First-principles data

## reactant adduct in the vapor-phase protolysis step MoF5 + H2O2 → Mo(OOH)F4 + HF, multiplicity: doublet
ωB97X-D3(BJ) results
Mo-F distance (bond that the reaction breaks): 1.91 Å
Mo-F Mayer bond order (bond that the reaction breaks): 0.78
H-O distance (bond that the reaction breaks): 0.98 Å
H-O Mayer bond order (bond that the reaction breaks): 0.93
Mo-O distance (bond that the reaction forms): 2.26 Å
Mo-O Mayer bond order (bond that the reaction forms): 0.40

## the transition state of the gas-phase protolysis Mo(NH2)F5 + NH3 → Mo(NH2)2F4 + HF, singlet path
ωB97X-D3(BJ) results
Mo-F distance (breaking bond): 2.59 Å
Mo-F Mayer bond order (breaking bond): 0.27
H-N distance (breaking bond): 1.51 Å
H-N Mayer bond order (breaking bond): 0.20
Mo-N distance (forming bond): 2.06 Å
Mo-N Mayer bond order (forming bond): 0.94